Computed values

Sn<sub>2</sub>GeSeTe<sub>2</sub> in P-3m1; PET-OMat-S (machine-learned potential); shear modulus (Hill average) 23.58 GPa; Young's modulus (Hill average) 59.73 GPa; elastic constant C11 72.94 GPa; elastic constant C12 20.21 GPa; elastic constant C13 34.61 GPa; elastic constant C33 58.63 GPa
ordered Sc<sub>0.5</sub>Al<sub>0.5</sub>N in P4/mmm; AM05; shear modulus (Hill average) 179.6 GPa; Young's modulus (Hill average) 424.9 GPa; elastic constant C11 485.4 GPa; elastic constant C12 57.84 GPa; elastic constant C13 130.0 GPa